First-principles data

Q: What does rev-vdW-DF2 on r2SCAN+rVV10 geometries give for one HCl molecule in low-density amorphous form of SiO2 (passing through a ring of 8 Si and 8 O at one periodic cell's bottleneck, centred 2.35 Å from the nearest atom of the undisturbed structure, closest contact 1.83 Å between H of the gas and O of the glass) (remark: not checked against measurements; the glass is a bond-switching model; the top is approximate, as no saddle converged)?
A: The permeation barrier (highest point on the lowest-barrier path through the glass, relative to the free gas) is 0.74 eV and the energy barrier for diffusion along the easiest path through the glass (highest point minus lowest-energy site) is 1.10 eV.

Q: What does rev-vdW-DF2 on r2SCAN+rVV10 geometries give for one Xe atom in organosilicate glass (SiCOH) with two methyl groups to three Si (modelled as Si27C18O45H54) (at one cell's bottleneck, centred 1.86 Å from the nearest atom of the undisturbed glass, closest contact Xe to H 3.00 Å) (remark: not checked against measurements; the glass is a bond-switching model; one of the path's saddles is unconfirmed, so the barrier may be too low; a lower path may be missing)?
A: The permeation barrier (highest point on the lowest-barrier path through the glass, relative to the free gas) is 0.59 eV and the energy barrier for diffusion along the easiest path through the glass (highest point minus lowest-energy site) is 0.75 eV.